First-principles data

Crystal & Space group & System & Theory & Average fractional linewidth Γ/ω at T = 300 K from the phonon BTE with PBEsol force constants [%] \\
\hline
ordered Cs2CdGe0.5Si0.5Te4 & No. 29 & temperature: 300 & Boltzmann equation in PBEsol & 10.29 \\
Cs2GeO3 & No. 12 & temperature: 300 & Boltzmann equation in PBEsol & 10.41 \\